Calculated properties

Compound & Symmetry & System & Functional & Remark & Mean density of states in a window of roughly ±0.2 eV centred on EF [states/eV per atom] \\
\hline
C1 Ge1 Si1(010) slab & Cm & 8.3 Å film & DFT (r2SCAN) & doubtful: the cell may not be fully relaxed & 0.318 \\